First-principles data

## the reaction Al(CH3CH(CH2)CH3)3F* → Al(CH3CH(CH2)CH3)2F* + CH3CH(CH2)CH3* on Al/Ir-terminated IrAl(110)
rev-vdW-DF2 results
remark: the barrier may be far too high, as the path may not begin at the reactant's lowest pose; the path may not begin at the reactant's pose
d(Al–C) at the transition state for the bond being cleaved: 2.23 Å
imaginary frequency of the transition state (magnitude, rigid slab): 349 cm^-1
q_ads(TS), net Bader charge: -0.59 e
ΔE_ZPE‡ for the forward reaction: -0.09 eV